DFT results

| Compound | System | Method | Remark | Calculated mean energy of the lowest majority-spin Mn d gap level relative to the VBM [eV] | Calculated bottom of the lowest majority-spin Mn d level in the gap (above the valence band edge) [eV] | Calculated upper edge of the lowest majority-spin Mn d impurity band in the gap above the valence band edge [eV] | Filling of the lowest majority-spin Mn d level in the gap [%] | Share on Mn of the lowest majority-spin Mn d level in the gap [%] |
|---|---|---|---|---|---|---|---|---|
| P63mc 4H-SiC with 2.78% Mn occupancy of the Si sublattice (1.3×10²¹ cm⁻³) | periodically repeated neutral dopants, k site coordinated by 4 C, r2SCAN lattice constants of the pristine host, site symmetry 3m, no SOC | LAK on r²SCAN geometries | not checked against measurements; another form is close in energy, and other methods may prefer it | 1.39 | 0.98 | 1.76 | 52 | 49 |